{"formula": "BN", "sg": "F-43m", "case": "Sc on B's site", "xc": "hybrid DFT (HSE06)", "minimum Sc–N interatomic distance in charge state 0 [Å]": 1.87, "off-centre displacement of the Sc atom at charge 0 [Å]": 0.03}